First-principles data

gaseous La(allyl)3, name: tris(allyl)lanthanum
functional: ωB97X-D3(BJ)
smallest lanthanum–carbon internuclear separation (central atom to ligand): 2.649 Å
center-to-ligand d_max(La–C): 2.756 Å
allyl-La-allyl angle: 114 degrees